Simulation summary

NaEr(PO4)F in #12, at T = 300 K by r2SCAN meta-GGA => cubic anharmonic force as a percentage of the harmonic force at classical thermal displacements 13, percentage contribution of four-phonon processes to the scattering of heat-carrying phonons 22, tunnelling contribution as a percentage of thermal conductivity 20
La2CrSbO7 in #74, at T = 600 K by r2SCAN+U => cubic anharmonic force as a percentage of the harmonic force at classical thermal displacements 19, percentage contribution of four-phonon processes to the scattering of heat-carrying phonons 17, tunnelling contribution as a percentage of thermal conductivity 27
Y4Zr3O12 in #2, at T = 300 K by r2SCAN meta-GGA => cubic anharmonic force as a percentage of the harmonic force at classical thermal displacements 13, percentage contribution of four-phonon processes to the scattering of heat-carrying phonons 3, tunnelling contribution as a percentage of thermal conductivity 9
Ca6P3N in #148, at T = 300 K by r2SCAN+rVV10 => cubic anharmonic force as a percentage of the harmonic force at classical thermal displacements 17, percentage contribution of four-phonon processes to the scattering of heat-carrying phonons 5, tunnelling contribution as a percentage of thermal conductivity 11